Simulation summary

Q: What does PET-OMAD-S+D3(BJ) (machine-learned potential) give for In₄PAs₃ (Cmm2) (+2.4% equibiaxial strain in (100))?
A: The lowest optical phonon at the zone centre (negative if imaginary) is 48.69 cm⁻¹.